[rev-vdW-DF2] CrTeO6 in P4mm (remark: doubtful): N(E) within ~0.2 eV of E_F = 0.140 states/eV per atom
[DFT-PBEsol] calcite-type VBO3 in R-3c, +1% biaxial strain in the (0001) plane, other dimensions held: N(E) within ~0.2 eV of E_F = 0.420 states/eV per atom, spin polarisation of the electronic states near the Fermi level = 100 %, largest local spin magnetic moment μ_spin = 1.910 Bohr magnetons, strain energy per atom = 3.150 meV/atom, average in-plane stress (σ_xx + σ_yy)/2 (tensile > 0) = 5.531 GPa